Crystal  Symmetry  System  Method  Remark  Highest stable charge [e]
HfZrO4 (HZO)  Cmmm, no. 65  Co(Hf)  DFT-HSE06  a charge may not be stable; the carriers may be the host's own; this method missed its lab check  3